First-principles data

B2 ScAg in Pm-3m, cubic by DFT-LDA → density of states within about 0.2 eV of the Fermi level 0.843 states/eV per atom, mean Fermi velocity 4.432 10⁵ m/s
zinc(II) selenide, (001) plane strained biaxially by +1.2% by PBEsol0 → computed band gap 2.59 eV; vs observed: unstrained ZnSe (zincblende, F-43m): band gap = 2.7 eV (298 K)